Calculations on cubic LuRa2SbO6 in Fm-3m with DFT-r2SCAN yield a density of states effective mass for electrons of 0.33 m_e, a conduction band effective density of states Nc at 300 K of 4.9e+18 per cm³, an energy difference between the first and second conduction bands of 1.89 eV, an effective mass of holes of 2.9 m_e, a hole DOS effective mass of 13 m_e and an effective density of states in the valence band at 300 K of 1.2e+21 per cm³.

Calculations on monoclinic Be2Si2As3P in C2 with DFT-r2SCAN yield a centroid of the occupied P 3p PDOS (E_VBM = 0) of -3.57 eV.

Calculations on cubic AuRhSr6Ba2 in Fm-3m with DFT-r2SCAN yield a first-neighbor distance r(Sr–Rh) of 2.99 Å, a first-neighbor distance r(Sr–Au) of 3.17 Å and a first-neighbor distance r(Ba–Sr) of 4.35 Å.

With r2SCAN+U, we obtain for monoclinic FeNi2Na2O6 in C2/m a ΔHf of -1.4 eV/atom.

With DFT-r2SCAN, we obtain for Zr2Cu2Si2AsP in P4mm a shear elastic modulus of 89.2 GPa, a Young's modulus of 220 GPa, a lateral contraction ratio ν of 0.24, a density of 6.24 g cm⁻³, an inverse volume compressibility of 138 GPa and a universal elastic anisotropy index of 0.16.

Calculations on tetragonal GaZrY in P4/nmm with DFT-r2SCAN yield a CIELAB lightness L* of 76, a CIELAB a* of 3, a color parameter b* of 5 and a C* of 5.

Calculations on triclinic CuC3N7H4 in P-1 with r2SCAN+rVV10 yield an E_above_hull of 400 meV per atom, a cohesive energy of the solid of 4.44 eV/atom and a density of 2.06 g cm⁻³.

With DFT-r2SCAN, we obtain for orthorhombic Ru5FeTa6 in Immm a ρλ product along the least favorable axis of 25.7 ×10⁻¹⁶ Ω m².

With DFT-HSE06, we obtain for orthorhombic Al2La2GeS8 in Cmc21 a computed band gap Eg of 2.8 eV.

With r2SCAN+U+rVV10, we obtain for InV(BF4)F2 in P1 a magnitude of e²qQ/h at the V site of 4.81 MHz, a highest V NQR frequency of 1.02 MHz, an electric field gradient Vzz at B of 0.192 ×10²¹ V/m², an asymmetry parameter of the electric field gradient at B of 0.42, a magnitude of e²qQ/h at the B site of 0.188 MHz and a highest B NQR frequency of 0.097 MHz.

With DFT-r2SCAN, we obtain for monoclinic Sc3Mg4Si8O24 in P2 a density of states at the Fermi energy of 0.19 per eV per atom.

With r2SCAN+rVV10, we obtain for orthorhombic U2La2Se9 in Pmma a Bader partial charge averaged over La sites of 1.85 e, a Bader partial charge averaged over U sites of 1.97 e and a Bader partial charge averaged over Se sites of -0.85 e.